When a nanosheet of bismuth telluride iodide (+1.5% in-plane biaxial strain) is calculated with PBEsol+D3 (remark: doubtful), the ionization potential is 5.65 eV. When a nanosheet of stannic oxide is calculated with PBE, the ionization potential is 8.33 eV. We ran HSE06 on a nanosheet of molybdenum ditelluride and found that its ionization potential is 5.23 eV. When a nanosheet of BiSb3Se3Te3 is calculated with r2SCAN (remark: doubtful), the ionization potential is 5.66 eV. We ran LAK on a nanosheet of bismuthyl iodide and found that its ionization potential is 6.54 eV. When a nanosheet of AlGaO3 is calculated with LAK (remark: doubtful), the ionization potential is 8.71 eV. When a nanosheet of arsenous chloride is calculated with LDA, the ionization potential is 7.43 eV. We ran PBEsol on a sheet of GeS and found that its ionization potential is 4.58 eV.